Calculated properties

crystal & space group & system & method & remark & result & measured \\
\hline
Ta3Nb4Co6 & R-3m & -1.5% biaxial strain in the (0001) plane & PBEsol & - & DOS near E$_{F}$ (about ±0.4 eV) 1.048 states/eV per atom; strain energy 9.102 meV per atom; mean in-plane normal stress in the tension-positive convention -6.721 GPa & - \\
Ag$_{2}$ScMg & P4/mmm, no. 123 & - & HSE06 & - & mean atomic volume 19 Å³/atom & - \\
4H-SiC & P6$_{3}$mc, no. 186 & +1.2% shear deformation between [1$\bar{1}$00] and [0001] & rMGGAC & doubtful & conduction-band effective mass 0.35 m_e & unstrained SiC (4H, P63mc): electron mass = 0.36 m_e (300 K) \\
beta-Pt$_{3}$Nb & - & - & HSE06 & - & DOS near E$_{F}$ (about ±0.4 eV) 0.318 states/eV per atom & - \\
Ni$_{3}$PtFe$_{2}$Re$_{4}$ & P4mm, no. 99 & - & LDA & - & magnetic moment 0.4 μ_B/atom & - \\
GaMn$_{2}$Mo & Fm$\bar{3}$m, no. 225 & - & MACE-MPA-0 (machine-learned potential) & - & arithmetic mean of the Voigt and Reuss shear moduli 102.8 GPa; Hill Young's modulus E$_{H}$ 266.9 GPa; elastic constant C$_{11}$ 305.6 GPa; elastic constant C$_{12}$ 177.3 GPa; elastic constant C$_{44}$ 141.1 GPa; ν (Hill average) 0.298 & - \\
SnCu$_{6}$ & R$\bar{3}$m, no. 166 & - & HSE06 & - & elastic constant C$_{33}$ 187.4 GPa; elastic constant C$_{44}$ 29.67 GPa; ν (Hill average) 0.386; polycrystalline longitudinal sound velocity 4.160 km/s; transverse elastic wave velocity in the polycrystal 1.795 km/s; Debye temperature derived from elastic moduli 253.8 K & - \\
GeI4 & I-42m & at 6 GPa & r2SCAN+D3(BJ) & - & calculated minimum vertical band gap 1.498 eV & - \\
AlGeTaO6 & P42nm, #102 & +2% uniaxial strain along [001] & PBEsol & - & mean atomic volume 10 Å³/atom & - \\
Pd$_{6}$InTe & P4/mmm, no. 123 & - & optB88-vdW & - & mean atomic volume 17 Å³/atom & - \\
M-Nb$_{2}$O$_{5}$ & - & uniaxial [110] strain of +2% & HSE06 & - & a-axis lattice constant 20.58 Å; lattice parameter c 3.765 Å; ρ 4.431 g/cc; mean distance to the closest neighbouring atom 1.848 Å; shortest O–neighbor distance in the first coordination shell 1.758 Å; maximum first-shell bond length around oxygen 2.008 Å & unstrained Nb2O5 (M, I4/mmm): a = 20.44 Å (single crystal, single-crystal X-ray diffraction), density = 4.4 g/cm³ (X-ray density) \\
AuCaP & P6$_{3}$/mmc, no. 194 & - & PBEsol & - & enthalpy of formation -0.9 eV per atom & - \\
W$_{3}$V & Immm, no. 71 & - & AM05 & doubtful: it includes the strain energy of another functional's geometry & enthalpy of formation -0.1 eV per atom & - \\
V$_{2}$CSn & Ama2, no. 40 & - & MACE-MPA-0 (machine-learned potential) & - & lowest Γ-point phonon frequency excluding acoustic modes (imaginary reported as negative) -26.96 cm^-1 & - \\
GaCu$_{2}$Ti & Fm$\bar{3}$m, no. 225 & - & LDA & - & mean atomic volume 13 Å³/atom & - \\
GeH3Cl & Cmc21 & at 3 GPa & MGGAC & doubtful & hole effective mass m$_{h}$* harmonically averaged over directions 1.126 m_e & - \\
PtTiGeSi & Pmn2$_{1}$, no. 31 & - & r2SCAN & - & enthalpy of formation -0.5 eV per atom & - \\
Cu$_{3}$Mg$_{3}$As$_{4}$ & P$\bar{4}$3m, no. 215 & - & r2SCAN & - & DOS near E$_{F}$ (about ±0.2 eV) 0.470 states/eV per atom & - \\
VBr$_{2}$Cl & Ama2, no. 40 & - & rVV10 & - & magnetic moment 0.5 μ_B/atom & - \\
Pt$_{4}$Co$_{2}$Fe$_{3}$Mn & Pmm2, no. 25 & at the lattice parameters of MnFe$_{3}$Co$_{2}$Ni$_{4}$ & HSE03 & - & DOS near E$_{F}$ (about ±0.2 eV) 0.375 states/eV per atom; degree of spin polarisation around E$_{F}$ -39.78 %; max. atomic spin moment m$_{s}$ 3.590 μ_B & - \\
Zn$_{4}$NbSc & F$\bar{4}$3m, no. 216 & - & r2SCAN & - & DOS near E$_{F}$ (about ±0.2 eV) 1.425 states/eV per atom & - \\
Pb$_{5}$GaMn$_{6}$Zr & P$\bar{6}$m2, no. 187 & - & SevenNet-0 (machine-learned potential) & not the ground state; without LO-TO splitting & highest phonon wavenumber at q = 0 (without LO–TO splitting) 260 cm^-1 & - \\
Cu$_{3}$Ir$_{4}$Fe$_{2}$ & C2/m, no. 12 & - & r2SCAN & - & magnetic moment 0.8 μ_B/atom & - \\
half-Heusler NiMnSb & F-43m & +2.25% biaxial strain in the (001) plane, other dimensions held & PBEsol & - & mean distance to the closest neighbouring atom 2.558 Å; shortest Ni–neighbor distance in the first coordination shell 2.558 Å; maximum first-shell bond length around nickel 2.558 Å & - \\